Calculated properties

Within r²SCAN, orthorhombic PdTeSe (Pmn2₁) is found to have an incompressibility of 74 GPa. orthorhombic CdSnSSe (Pmmn) (lattice parameters set to SnGeSSe values) was studied in PBEsol, where its incompressibility equals 73 GPa. Ni2AuIn (P4/mmm) was studied in PET-OMat-S (machine-learned potential), where its incompressibility equals 143 GPa. Within PET-MAD-S 1.6 (machine-learned potential), Sc3IrRhPb (I4/mmm) is found to have an incompressibility of 89 GPa. tetragonal Cr₇V (I4/mmm) (at 6 GPa) was studied in r²SCAN, where its incompressibility equals 293 GPa. Within SevenNet-l3i5 (machine-learned potential), tetragonal Co₄MoNb₅ (P4/mmm) is found to have an incompressibility of 196 GPa. Within r²SCAN, monoclinic Al₈Pt₄IrAg (P2/m) is found to have an incompressibility of 167 GPa. tetragonal NiRu₂Ti (P4/mmm) was studied in r²SCAN, where its incompressibility equals 250 GPa.